First-principles data

α-cristobalite SiO2(101) with 4.9 single silanols per nm², band of the O-H stretch of OH bonded to Hf (the higher in wavenumber of 2 such; one mode per cell) at the reacting site after the step Hf-O-H* + Ti(OMe)4 → Hf-O-Ti(OMe)3* + MeOH (earlier: HfCl4 binds at O-H and loses Cl as HCl, then H2O replaces the grafted group's Cl with OH, releasing HCl (three times)), 1.6 nm² cell
functional: rev-vdW-DF2
remark: such values missed their lab check in r2SCAN+rVV10; the product may have lower forms
ω_harm: 3765 cm⁻¹